{"formula": "ZnLuAlSe₄", "sg": "I-4, tetragonal", "xc": "GGA-PBEsol", "remark": "doubtful", "electron effective mass m* [m_e]": 0.42}
{"formula": "Gd₂Zn₂Cu", "sg": "C2/m, monoclinic", "xc": "GGA-PBEsol", "atomic volume [Å³/atom]": 20.3}
{"formula": "C6H8As2", "sg": "P21/c", "xc": "HISS+SOC", "electron effective mass m* [m_e]": 0.52}
{"formula": "RbRaF6", "sg": "P3", "xc": "HSE", "remark": "doubtful: it includes the strain energy of another functional's geometry", "ΔEf [eV/atom]": -1.91}
{"formula": "Na₂BePbP₂", "sg": "P3m1, trigonal", "case": "under biaxial strain of -2% in the (0001) plane", "xc": "r2SCAN+D3(BJ)", "strain energy [meV per atom]": 8.021, "mean in-plane normal stress in the tension-positive convention [GPa]": -3.105}
{"formula": "Mg₂Sn₅S₅Se₂", "sg": "R3m, rhombohedral", "xc": "BEEF-vdW", "electronic density of states near the Fermi level (within about 0.4 eV) [states/eV per atom]": 0.055}
{"formula": "Au₂CdSiS₄", "sg": "Pmn2₁, orthorhombic", "xc": "PET-OMat-S (machine-learned potential)", "bulk elastic modulus [GPa]": 10}
{"formula": "MnFe₂MgN", "sg": "P4/mmm, tetragonal", "case": "under biaxial strain of +2% in the (001) plane", "xc": "MACE-MPA-0 (machine-learned potential)", "atomic volume [Å³/atom]": 11.9}
{"formula": "LiAgHgSiS4", "sg": "Pc", "xc": "GGA-PBEsol", "average distance from the S site to its 4 nearest neighbors [Å]": 2.407}
{"formula": "Sb₂STe₂", "sg": "P2/m, monoclinic", "case": "uniaxial ε_[010] = +2%, ε⊥ = 0", "xc": "HSE06+D3", "calculated minimum direct band gap [eV]": 0.617, "median optical excitation energy [eV]": 2.325, "strain energy [meV per atom]": 2.774, "uniaxial tensile stress (negative in compression) [GPa]": 1.482}
{"formula": "ScAgTiSe4", "sg": "Imma", "xc": "SCAN+rVV10", "remark": "doubtful: it includes the strain energy of another functional's geometry", "ΔEf [eV/atom]": -1.23}
{"formula": "Ni₃AuIn₂", "sg": "P6/mmm, hexagonal", "xc": "PET-OMat-S (machine-learned potential)", "bulk elastic modulus [GPa]": 109}
{"formula": "VGe₂", "sg": "I4/mmm, tetragonal", "xc": "SCAN", "electronic density of states near the Fermi level (within about 0.2 eV) [states/eV per atom]": 0.415, "Fermi-surface average of vF [10⁵ m/s]": 5.116}
{"formula": "GaBr₂I", "sg": "C2/m, monoclinic", "case": "under 2 GPa", "xc": "r2SCAN+D3(BJ)", "unit-cell parameter a [Å]": 12.10, "b lattice parameter [Å]": 7.152, "length of lattice vector c [Å]": 7.251, "theoretical density [g cm⁻³]": 4.561, "average nearest-neighbor distance ⟨dNN⟩ [Å]": 2.360, "minimum distance from Ga to its nearest neighbors [Å]": 2.265}
{"formula": "CsScH₂P₂O₈", "sg": "P2₁/c, monoclinic", "case": "uniaxial ε_[100] = +4.5%, ε⊥ = 0", "xc": "GGA-PBEsol", "remark": "doubtful: two programs disagree under PBEsol", "electron effective mass m* [m_e]": 3.25}
{"formula": "La₆HfNbBi₁₀", "sg": "P-31m, trigonal", "xc": "PET-OMAD-S (machine-learned potential)", "ΔEf [eV/atom]": -0.72}
{"formula": "PdPt₂", "sg": "C2/m, monoclinic", "xc": "EAM (force field)", "atomic volume [Å³/atom]": 14.8}
{"formula": "Pt₅ZnSi", "sg": "P4/mmm, tetragonal", "xc": "GGA-PBEsol", "Hill shear modulus [GPa]": 82.52, "aggregate Young's modulus Y (VRH) [GPa]": 221.6, "elastic constant C11 [GPa]": 320.8, "elastic constant C12 [GPa]": 211.4, "elastic constant C13 [GPa]": 185.5, "elastic constant C33 [GPa]": 312.9}
{"formula": "zeta-Ta₄C₃", "xc": "SevenNet-l3i5 (machine-learned potential)", "Hill shear modulus [GPa]": 115.9, "aggregate Young's modulus Y (VRH) [GPa]": 305.2, "elastic constant C11 [GPa]": 439.0, "elastic constant C12 [GPa]": 173.9, "elastic constant C13 [GPa]": 211.5, "elastic constant C33 [GPa]": 422.8}
{"formula": "BAl₂N₂As", "sg": "P3m1, trigonal", "xc": "HSE", "ΔEf [eV/atom]": -0.95}
{"formula": "Ta₂Al₃Ti₂", "sg": "R-3m, rhombohedral", "xc": "rVV10", "atomic volume [Å³/atom]": 16.7}
{"formula": "dhcp Al", "case": "under biaxial strain of +2.25% in the (0001) plane", "xc": "GGA-PBEsol", "electronic density of states near the Fermi level (within about 0.2 eV) [states/eV per atom]": 0.397, "Fermi-surface average of vF [10⁵ m/s]": 12.89, "strain energy [meV per atom]": 7.512, "mean in-plane normal stress in the tension-positive convention [GPa]": 3.068}
{"formula": "C₈H₁₂N₄", "sg": "P-1, triclinic", "case": "-2.4% uniaxial strain parallel to [001]", "xc": "rVV10", "remark": "doubtful", "directionally averaged hole effective mass (harmonic mean) [m_e]": 7.298}
{"formula": "Rb₂Li₂ZrS₄", "sg": "C2, monoclinic", "xc": "MACE-MPA-0 (machine-learned potential)", "bulk elastic modulus [GPa]": 15}